First-principles data

When the (201̄) face of Li₅ReO₅ (lithium rhenium oxide) [No. 12] is calculated with r2SCAN (remark: may be polar), the E_surf is 1.07 J/m2.
When AlMnGeO₅ [No. 58] is calculated with r2SCAN+U, the site magnetic moment (max.) is 3.30 μB, the net magnetization is 0.00 T and the min(E_non-FM) − EFM is -46 meV per magnetic atom.